Simulation summary

When AgMn3C (space group Pm-3m, No. 221) is calculated with DFT-r2SCAN, the D_calc is 7.01 g/cm³, the cohesive energy (E_coh) is 4.07 eV/atom and the DOS(E_F) is 0.305 per eV per atom.

We ran DFT-r2SCAN on SrOsO2N (space group Ima2) and found that its D_calc is 8.84 g/cm³, its cohesive energy (E_coh) is 5.58 eV/atom and its DOS(E_F) is 0.35 per eV per atom.

When TlLi3F6 (space group R3, No. 146) is calculated with DFT-r2SCAN, the D_calc is 5.21 g/cm³, the E_hull (compound itself excluded from the hull) is 39 meV/atom and the cohesive energy (E_coh) is 3.90 eV/atom.

In the lab, V2O5 (Pmmn) shows a density of 3.352 g/cm³ (295.75 K, pyknometry) and a cohesive energy of 5.68 eV per atom (atomization enthalpy at 298 K, from measured heats, thermochemical cycle). We ran DFT-r2SCAN on V2O5 (space group I4_1, No. 80) and found that its D_calc is 1.85 g/cm³, its E_hull (compound itself excluded from the hull) is 56 meV/atom and its cohesive energy (E_coh) is 5.78 eV/atom.